Task: estimate the HSE06+D3(BJ) result for a neutral Te vacancy in Mo2S3Te [P-3m1] (36-atom cell).
Answer: calculated widest gap near the Fermi level 0.354 eV and calculated gap between filled and empty levels 0.354 eV

Q: What does r2SCAN+D3(BJ) give for a neutral S vacancy (site 3 of 4) in ZrTi2SnS8 [P2/m] (24-atom cell, from the pure elements)?
A: The defect formation energy is 2.15 eV.

Q: What does GGA-PBEsol give for the (010) surface of AgBi2Se3Cl [P21/m] (10.2 Å film)?
A: The surface energy is 0.45 J/m2.

Q: What does LAK give for Rb2SSb2Se3 [P1, #1]?
A: The calculated widest gap near the Fermi level is 1.705 eV and the calculated gap between filled and empty levels is 1.705 eV.

Task: estimate the r²SCAN result for a (100) film of YZnSn2 (about 9 Å thick, with In for the outermost Sn).
Answer: work function 4.11 eV

Task: estimate the GGA-PBEsol result for the (0001) facet of Rh2Au3Zn4 intermetallic [P-3m1, #164] (8.2 Å thin film).
Answer: work function 4.80 eV

Q: What does r²SCAN give for AuCs2CuSSe [P1, #1]?
A: The bulk modulus is 16 GPa.

Task: estimate the PBEsol+SOC result for the (001) facet of neptunium sulfide (NpS) [Fm-3m, #225] (13.5 Å thin film).
Answer: surface energy 1.19 J/m2